First-principles data

Calculations on a free-standing (100) film of 3 cation layers cut from antipolar orthorhombic (Pbca) HfO2 (indexed on a 10.0 × 5.2 × 5.0 Å cell, bare) with r²SCAN+rVV10 (remark: not checked against measurements; it may have no barrier to the lower form; only metastable) yield a surface stress along the cell's 5.04 Å edge (positive if tensile) of -0.76 N/m, a surface stress perpendicular to the cell's 5.04 Å edge (positive if tensile) of -1.06 N/m and a magnitude of the shear surface stress along the cell's 5.04 Å edge of 0.43 N/m.